compound & space group & case & method & remark & result \\
\hline
Pd$_{2}$Bi(010) surface & #36 & 18.2 Å film & MS-B86bl & - & density of states within about 0.2 eV of the Fermi level 0.410 states/eV per atom \\
PtPb$_{2}$(100) surface & #140 & 10.5 Å film & AM05 & - & density of states within about 0.2 eV of the Fermi level 0.656 states/eV per atom \\
Ag$_{2}$In$_{3}$ & #12 & - & r2SCAN+rVV10 & - & density of states within about 0.2 eV of the Fermi level 0.344 states/eV per atom \\
Ni$_{8}$Cu & #139 & - & r²SCAN & - & density of states within about 0.2 eV of the Fermi level 1.324 states/eV per atom; spin polarisation near the Fermi level -77.34 %; largest spin moment on one atom 0.751 μB \\
TaPt$_{2}$ & - & slab cut parallel to the (001) plane, about 10 Å thick, with Ag for the outermost Pt & HSE06 & - & density of states within about 0.2 eV of the Fermi level 0.552 states/eV per atom \\
BaHg$_{2}$ & #74 & - & HSE06 & - & density of states within about 0.2 eV of the Fermi level 0.589 states/eV per atom \\
NpOs2Si2 & I4/mmm & (100) surface, 4.1 Å film & PBEsol & doubtful & density of states within about 0.2 eV of the Fermi level 1.586 states/eV per atom; largest spin moment on one atom 2.313 μB \\
Pt$_{5}$Au(110) surface & #123 & 3.9 Å film & r²SCAN & doubtful & density of states within about 0.2 eV of the Fermi level 1.438 states/eV per atom \\
SrNi$_{4}$Ga$_{2}$(101) surface & #140 & 7.9 Å film & HSE06 & - & density of states within about 0.2 eV of the Fermi level 0.418 states/eV per atom \\
VSiSb & P4/nmm & (100) surface, 8.8 Å film & PBEsol & - & density of states within about 0.2 eV of the Fermi level 0.655 states/eV per atom; spin polarisation near the Fermi level -10.17 %; largest spin moment on one atom 0.968 μB \\
Ru$_{2}$IrSi$_{3}$ & #123 & - & PBEsol & - & density of states within about 0.2 eV of the Fermi level 0.518 states/eV per atom \\
YAuAgIn & - & slab cut parallel to the (110) plane, about 10 Å thick, with Cd for the outermost Ag & r²SCAN & - & density of states within about 0.2 eV of the Fermi level 0.486 states/eV per atom \\
Sc$_{3}$Ga & - & slab cut parallel to the (10$\bar{1}$0) plane, about 11 Å thick, with Fe for the outermost Sc & HSE06 & - & density of states within about 0.2 eV of the Fermi level 0.452 states/eV per atom; spin polarisation near the Fermi level 6.57 %; largest spin moment on one atom 3.162 μB \\
RhAuIn$_{4}$ & - & slab cut parallel to the (101) plane, about 7 Å thick ({111} on the underlying cubic axes) & HISS+SOC & doubtful & density of states within about 0.2 eV of the Fermi level 0.387 states/eV per atom \\
LaHfGe$_{3}$(11$\bar{2}$0) surface & #194 & 12.8 Å film & r²SCAN & - & density of states within about 0.2 eV of the Fermi level 0.303 states/eV per atom \\
Zr$_{2}$Co$_{2}$Al(100) surface & #71 & 4.0 Å film & LDA & doubtful & density of states within about 0.2 eV of the Fermi level 0.744 states/eV per atom \\
TaNiGa & P-62m & (10-10) surface, 21.7 Å film & r²SCAN & - & density of states within about 0.2 eV of the Fermi level 0.575 states/eV per atom \\
Ta5Co & Cmmm & (010) surface, 13.3 Å film & PBEsol & - & density of states within about 0.2 eV of the Fermi level 1.048 states/eV per atom \\
Co$_{3}$Pt$_{2}$Al(110) surface & #123 & 7.6 Å film & HSE06 & - & density of states within about 0.2 eV of the Fermi level 0.252 states/eV per atom; spin polarisation near the Fermi level -25.84 %; largest spin moment on one atom 2.558 μB \\
WMo2Si6 & Fmmm & - & SG4 & - & density of states within about 0.2 eV of the Fermi level 0.079 states/eV per atom \\
Sc$_{2}$NiIn(110) surface & #123 & 11.2 Å film & MS0 & - & density of states within about 0.2 eV of the Fermi level 0.707 states/eV per atom \\
NbAu$_{2}$(11$\bar{2}$0) surface & #191 & 11.6 Å film & PBEsol & - & density of states within about 0.2 eV of the Fermi level 0.884 states/eV per atom \\
ZrPdAg(110) surface & #107 & 12.3 Å film & mBEEF & - & density of states within about 0.2 eV of the Fermi level 0.557 states/eV per atom \\
PtCu$_{3}$Zn(001) surface & #12 & 16.5 Å film & PBEsol & - & density of states within about 0.2 eV of the Fermi level 0.353 states/eV per atom \\